Simulation summary

formula & space group & system & theory & remark & result \\
\hline
ε-indium monoselenide & - & aluminum at the indium position (site 2 of 2), 1 out of 16 & r²SCAN+D3(BJ) & - & lattice constant a 4.004 Å; lattice constant c 16.86 Å; mean distance from the doped site to its 4 nearest neighbours 2.508 Å; change in volume per atom -1.040 % \\
SnTiSc2N & No. 123 & indium at the scandium position, 1 out of 12 & DFT-r2SCAN & - & lattice constant a 4.528 Å; lattice constant c 4.105 Å; mean distance from the doped site to its 2 nearest neighbours 2.366 Å; change in volume per atom 1.179 % \\
CaFAt & No. 129 & - & DFT (LDA) & - & hole mass (harmonic mean over directions) 0.661 m_e \\
PbBi7Ru4 & No. 8 & - & HISS & - & density of states within about 0.4 eV of the Fermi level 0.283 states/eV per atom \\
MoTa3 & No. 71 & (010) surface, 9.2 Å thick film & r²SCAN+SOC & doubtful: it includes the strain energy of another functional's geometry & surface energy 2.72 J/m² \\
ordered Mg2Si0.25Ge0.75 & No. 221 & antimony at the germanium position, 1 out of 6 & DFT-PBEsol & - & substitution energy 0.08 eV \\
Sn5GaMn6Zr & No. 187 & neutral tin vacancy (site 1 of 4), 39-site supercell & DFT-PBEsol & doubtful & net spin moment of the cell 38.49 μB \\
TiPd4Al3 & R-3m & Ge substituting for Al (site 1 of 2), 1 in 12 & DFT-HSE06 & - & density of states within about 0.4 eV of the Fermi level 0.356 states/eV per atom \\